Simulation summary

Compound	System	Method	Result
SbNbSe4	Pb atom occupying a Sb lattice site in a sheet, under +3% of biaxial strain in its plane, 16.7% Pb	GGA-PBE	height difference Δz between the highest and lowest atoms 3.264 angstrom; ⟨d_NN⟩ (dopant site, 6-fold coordination) 3.002 angstrom; ΔA_atom/A_atom 0.000 %
boron arsenide	neutral B vacancy in a sheet, 32-atom cell	r²SCAN	height difference Δz between the highest and lowest atoms 0.000 angstrom; average outward breathing displacement of the defect's nearest neighbours -0.096 angstrom; maximum host-atom displacement Δr_max 0.096 angstrom
SnPtSe4	neutral Sn vacancy in a sheet, under -2% of biaxial strain in its plane, 36-atom cell	GGA-PBEsol	height difference Δz between the highest and lowest atoms 3.021 angstrom; average outward breathing displacement of the defect's nearest neighbours -0.203 angstrom; maximum host-atom displacement Δr_max 0.552 angstrom
BiSbTe3	neutral Te vacancy (next to 2 Bi and 1 Sb) in a sheet, 20-atom cell	GGA-PBEsol	height difference Δz between the highest and lowest atoms 7.380 angstrom; average outward breathing displacement of the defect's nearest neighbours -0.075 angstrom; maximum host-atom displacement Δr_max 0.201 angstrom